First-principles data

crystal & symmetry & functional & result \\
\hline
tetragonal CsBrO$_{4}$ & I4$_{1}$/amd & DFT (r2SCAN) & quadrupole coupling size (Br) 4.60 MHz; highest NQR line (Br) 2.30 MHz; field gradient Vzz (O) 22.3 ×10²¹ V/m²; field gradient's asymmetry (O) 0.02; quadrupole coupling size (O) 13.8 MHz; highest NQR line (O) 4.13 MHz \\
rhombohedral Zn$_{3}$Au$_{4}$Cr & R$\bar{3}$m & DFT (r2SCAN) & formation energy -0.18 eV/atom \\
monoclinic Np$_{2}$MnCs$_{2}$S$_{6}$ & C2/m & r2SCAN+rVV10 & mean Bader basin volume (Cs) 36.9 Å³; mean Bader basin volume (Mn) 12.4 Å³; mean Bader basin volume (Np) 19.0 Å³; mean Bader basin volume (S) 31.4 Å³ \\
orthorhombic ScCuBaTe$_{3}$ & Cmcm & r2SCAN+rVV10 & nearest neighbours (Cu–Te) 2.61 Å; nearest neighbours (Sc–Te) 2.92 Å; nearest neighbours (Ba–Te) 3.46 Å \\
monoclinic TiPaKO$_{5}$ & C2/c & hybrid DFT (HSE06) & computed least direct gap 5.21 eV; computed band gap with spin-orbit coupling 4.93 eV; computed least direct gap with spin-orbit coupling 4.93 eV \\
hexagonal Ca$_{3}$AsP$_{2}$ & P$\bar{6}$2m & hybrid DFT (HSE06) & computed least direct gap 1.74 eV; computed band gap with spin-orbit coupling 0.86 eV \\
orthorhombic Ca$_{2}$Na$_{3}$SbO$_{6}$ & Fddd & DFT (r2SCAN) & mean Bader charge (Na) 0.86 e; mean Bader charge (Ca) 1.55 e; mean Bader charge (Sb) 2.93 e; mean Bader charge (O) -1.44 e \\
ZrW6Mo5 & Immm & DFT (r2SCAN) & colour CIELAB (L*) 80; colour CIELAB (a*) 2; colour CIELAB (b*) 0.00; colour CIELAB (C*) 2 \\
RbCO3 & C2/c & r2SCAN shifted to the HSE06 gap & onset of direct absorption at 1 per μm 6.82 eV; computed onset above band gap 0.01 eV; onset of direct absorption at 10 per μm 6.84 eV; direct absorption at 589 nm 0.00 per μm; efficiency of an ideal solar cell 0.5 μm thick by direct absorption 0.0 % \\
ZrMoGa & Imma & DFT (r2SCAN) & electrons per atom (filled shells, Ga 4p) 2.3; band centre from the Fermi level (filled shells, Ga 4p) -3.03 eV \\
monoclinic AgGe$_{2}$O$_{6}$As & C2/c & DFT (r2SCAN) & electron mass (at 7° from the normal to the ab plane) 1.1 m_e; electron mass (along b) 1.2 m_e; electron mass (at 7° from a) 2.5 m_e \\
Mn3Cr3W2O16 & P1 & r2SCAN+U & shear modulus 69.7 GPa; Young's modulus 177 GPa; Poisson ratio 0.27; density 5.83 g/cm³; hydrostatic bulk modulus 126 GPa; universal anisotropy index 0.14 \\
tetragonal IrLaGeN & P4/nmm & DFT (r2SCAN) & absorption of a small sphere in water (400 to 700 nm) 9.5 μm²/μm³; absorption of a small sphere in water (700 to 1350 nm) 4.2 μm²/μm³ \\
monoclinic ZrCuLiTe$_{3}$ & C2/m & r2SCAN+rVV10 & energy above hull 31 meV/atom; cohesive energy 4.03 eV/atom; density 5.78 g/cm³; formation energy with spin-orbit coupling -0.818 eV/atom \\
triclinic MnTlLi$_{2}$Cl$_{6}$ & P$\bar{1}$ & r2SCAN+U+rVV10 shifted to the HSE06 gap & refractive index at 589 nm (at 48° from a) 1.70; refractive index at 589 nm (at 29° from b) 2.15; refractive index at 589 nm (at 31° from c) 2.40 \\
monoclinic LaCs$_{4}$I$_{7}$ & C2/m & r2SCAN+rVV10 & volume 53.4 Å³/atom \\